First-principles data

* the reaction SiF2* → SiF* + F* on Mo(110) precovered with 10.7 O per nm², 1.12 nm² cell: harmonic transition-state theory on r2SCAN+rVV10//rev-vdW-DF2 (remark: the same calculation in rev-vdW-DF2 missed its lab check on clean surfaces' barriers; the layer rearranges into a higher form than its reference, and a lower one may exist; the layer has a lower arrangement that the search missed) log10 k_fwd (s⁻¹) at 200 °C 4.0, log10 k_fwd (s⁻¹) at 300 °C 5.5, log10 k_fwd (s⁻¹) at 400 °C 6.5